Conduction electrons in ordered Sr0.75Ca0.25TiO3 [C2] was studied in HSE06 with spin–orbit coupling, where its Seebeck coefficient α for a doping density of 1e+18/cm³ at room temperature equals -589 uV/K, its Seebeck coefficient α for a doping density of 1e+19/cm³ at room temperature equals -394 uV/K, its Seebeck coefficient α for a doping density of 1e+20/cm³ at room temperature equals -216 uV/K and its Seebeck coefficient α for a doping density of 1e+21/cm³ at room temperature equals -88 uV/K.
Within r2SCAN with spin–orbit coupling, electrons in elpasolite Cs2NaYBr6 [Fm-3m] is found to have a Seebeck coefficient α for a doping density of 1e+18/cm³ at room temperature of -665 uV/K, a Seebeck coefficient α for a doping density of 1e+19/cm³ at room temperature of -467 uV/K, a Seebeck coefficient α for a doping density of 1e+20/cm³ at room temperature of -276 uV/K and a Seebeck coefficient α for a doping density of 1e+21/cm³ at room temperature of -114 uV/K.